DFT results

(11-20) Al5AsSb4 surface (space group R3m), d_slab = 4.3 Å by GGA-PBEsol -> mean distance to the nearest neighbour 2.560 Å, distance between the film's outermost nuclei 2.846 Å, shortest distance between two atoms 2.406 Å
(11-20) WC-type NbN surface (space group P-6m2), d_slab = 7.4 Å by GGA-PBE -> mean distance to the nearest neighbour 2.144 Å, distance between the film's outermost nuclei 5.720 Å, shortest distance between two atoms 2.052 Å
BaAgO2, film with its surfaces parallel to the (001) planes, thickness ≈ 9 Å, indices referred to the ordered cell, K substituted for the outermost Ba by GGA-PBE -> mean distance to the nearest neighbour 2.191 Å, height between the outermost atoms 6.750 Å, distance from a replaced site to the nearest atom of the rest of the film 2.745 Å
(010) In3GaAs4 surface (space group Cm), d_slab = 6.3 Å by GGA-PBEsol -> mean distance to the nearest neighbour 2.542 Å, distance between the film's outermost nuclei 4.843 Å, shortest distance between two atoms 2.430 Å
(010) VPtNi surface (space group Imm2), d_slab = 9.1 Å by GGA-PBE -> mean distance to the nearest neighbour 2.528 Å, distance between the film's outermost nuclei 7.359 Å, shortest distance between two atoms 2.475 Å
stishovite (SiO2), (110) surface, d_slab = 14.8 Å by r²SCAN -> mean distance to the nearest neighbour 1.736 Å, distance between the film's outermost nuclei 14.22 Å, shortest distance between two atoms 1.665 Å
TaNi3 (space group Pmmn), (001) surface, 4.5 Å film by r²SCAN -> mean distance to the nearest neighbour 2.447 Å, distance between the film's outermost nuclei 2.589 Å, shortest distance between two atoms 2.431 Å
Fe2SbAsS2 (space group Pc), (010) surface, 17.4 Å film by GGA-PBE (remark: doubtful) -> mean distance to the nearest neighbour 2.269 Å, distance between the film's outermost nuclei 16.42 Å, shortest distance between two atoms 2.110 Å
InGa2SbAs2 (space group P3m1), (11-20) surface, 6.4 Å film by GGA-PBE -> mean distance to the nearest neighbour 2.554 Å, distance between the film's outermost nuclei 4.940 Å, shortest distance between two atoms 2.467 Å
(0001) dhcp Co surface, d_slab = 14.1 Å by GGA-PBE -> mean distance to the nearest neighbour 2.443 Å, distance between the film's outermost nuclei 12.02 Å, shortest distance between two atoms 2.421 Å
(010) ScCu3In2O6 surface (space group C2/m), d_slab = 4.9 Å by GGA-PBEsol -> mean distance to the nearest neighbour 1.868 Å, distance between the film's outermost nuclei 3.111 Å, shortest distance between two atoms 1.778 Å
(110) HfTiSi4 surface (space group F222), d_slab = 4.3 Å by GGA-PBE -> mean distance to the nearest neighbour 2.476 Å, distance between the film's outermost nuclei 3.104 Å, shortest distance between two atoms 2.406 Å
(11-20) Rb2PdC2 surface (space group P-3m1), d_slab = 10.9 Å by GGA-PBE -> mean distance to the nearest neighbour 2.104 Å, distance between the film's outermost nuclei 8.357 Å, shortest distance between two atoms 1.271 Å
LaZnSbO, film with its surfaces parallel to the (100) planes, thickness ≈ 8 Å, indices referred to the ordered cell, P substituted for the outermost Sb by GGA-PBEsol -> mean distance to the nearest neighbour 2.360 Å, height between the outermost atoms 5.903 Å, distance from a replaced site to the nearest atom of the rest of the film 2.371 Å
In3Al2GaSe6, two-dimensional crystal by GGA-PBE -> mean distance to the nearest neighbour 2.573 Å, height between the outermost atoms 5.145 Å, lattice constant a 6.805 Å, mean distance from Ga to its 4 nearest neighbours 2.603 Å, mean distance from Al to its 4 nearest neighbours 2.544 Å
(11-20) HgZnSSe surface (space group R3m), d_slab = 8.3 Å by GGA-PBE -> mean distance to the nearest neighbour 2.398 Å, distance between the film's outermost nuclei 6.750 Å, shortest distance between two atoms 2.287 Å